TiZn4Zr (F-43m), neutral Zr-site vacancy (V(Zr)), 24-site supercell, all Δμ = 0 relative to the elemental phases
functional: AM05
remark: doubtful: it includes the strain energy of another functional's geometry
E_form: 3.5 eV

Mg2TaPd9 (P4/mmm), neutral N interstitial, 24-atom cell, from the pure elements
functional: GGA-PBEsol
E_form: 1.0 eV

calcium sulfate (I41/a), neutral S-site vacancy (V(S)), 24-site supercell, all Δμ = 0 relative to the elemental phases
functional: HSE
remark: doubtful: it includes the strain energy of another functional's geometry
E_form: 9.6 eV

La2Pt3AuSi4 (P-4m2), neutral La interstitial, 30-atom cell, from the pure elements
functional: PET-OMAD-S (machine-learned potential)
E_form: 3.8 eV

Co5NiS8 (I-4m2), neutral Co-site vacancy (V(Co)) (6-fold site), 28-site supercell, all Δμ = 0 relative to the elemental phases
functional: HSE
remark: doubtful: it includes the strain energy of another functional's geometry
E_form: 2.7 eV

Sc2Y3 (R-3m), neutral antisite Y on the Sc sublattice (Y(Sc)), 35-site supercell, μ_Y at the Y-rich limit
functional: GGA-PBEsol
E_form: 0.1 eV

CaCuF6 (R-3), neutral Ca vacancy, 32-atom cell, from the pure elements
functional: GGA-PBEsol
E_form: 12.7 eV

Al2IrRu3Ta2 (P4mm), neutral antisite Ta on the Al sublattice (Ta(Al)) (next to 8 Ru), 32-site supercell, all Δμ = 0 relative to the elemental phases
functional: SOGGA11
remark: doubtful: it includes the strain energy of another functional's geometry
E_form: 1.4 eV